| formula | case | method | remark | harmonic O-H stretch wavenumber [cm-1] | O-H bond length [Å] | Bader charge of H [e] |
|---|---|---|---|---|---|---|
| interstitial H in amorphous InGaZnO4 (cooled at 270 K/ps) | charge +1, as a hydroxyl whose O is bonded to Ga at 1.87 Å, In at 2.26 Å, with the next O 1.79 Å from H | r2SCAN meta-GGA | a learned potential made the glass; this method's wavenumbers just missed their lab check | 3350 | 0.983 | 0.61 |